Simulation summary

Calculations on an O atom (bonded to 2 In, 1 Ga and 1 Zn; 3.29 Å from the defect) at interstitial H (charge -1; as a hydroxyl; nearest metals Zn at 2.5 Å, In at 2.7 Å, Ga at 2.9 Å, In at 3.0 Å and In at 3.0 Å) in amorphous InGaZnO4 (cooled at 270 K/ps) with HSE06 on r²SCAN geometries (remark: such values missed their lab check; a learned potential made the glass; it may ionize in a larger cell; metals trap two of the electrons, and in HSE06 such forms are almost never as stable as charge +1) yield an oxygen-17 quadrupolar coupling C_Q of -2.58 MHz. With HSE06 on r²SCAN geometries, we obtain for an O atom (neighbours Ga at 1.83 Å (which has 4 O), Ga at 1.85 Å (3 O); 2.67 Å from the defect) at interstitial H (charge -1; as H on metal; nearest metals Ga at 1.5 Å, Ga at 2.7 Å, In at 2.8 Å, Ga at 3.0 Å and Ga at 3.0 Å) in amorphous In-Ga-Zn oxide (In:Ga:Zn = 1:2:1) (remark: such values missed their lab check; a learned potential made the glass; usually not the lowest form at this charge; includes a lasting rearrangement of the glass; the sign means little, as η is near 1) an oxygen-17 quadrupolar coupling C_Q of 4.87 MHz and a η (EFG) of 0.96. Calculations on an O atom (bonded to 2 In and 2 Ga at 1.99 to 2.17 Å) in amorphous In-Ga-Zn oxide (In:Ga:Zn = 2:1:1) (defect-free, quenched sample 2) with LAK on r²SCAN geometries (remark: such values missed their lab check; a learned potential made the glass) yield an oxygen-17 quadrupolar coupling C_Q of 1.88 MHz. With HSE06 on r²SCAN geometries, we obtain for an O atom (bonded to 1 In and 3 Zn; 3.30 Å from the defect) at an O vacancy holding two H (charge 0; as two H on metals; the missing O was bonded to 1 In and 2 Zn; nearest metals Zn at 2.2 Å, In at 2.2 Å, Zn at 2.4 Å, In at 2.9 Å and Zn at 3.2 Å) in amorphous InGaZnO_x (In/Ga/Zn molar ratio 2/1/3) (remark: such values missed their lab check; a learned potential made the glass) an oxygen-17 quadrupolar coupling C_Q of 3.15 MHz. With HSE06 on r²SCAN geometries, we obtain for an O atom (bonded to 4 In; 3.09 Å from the defect) at interstitial H (charge +1; as a hydroxyl; nearest metals In at 2.6 Å, In at 2.6 Å, In at 2.6 Å, In at 3.1 Å and In at 3.5 Å) in a-In<sub>2</sub>O<sub>3</sub> (remark: such values missed their lab check; a learned potential made the glass) an oxygen-17 quadrupolar coupling C_Q of 3.37 MHz.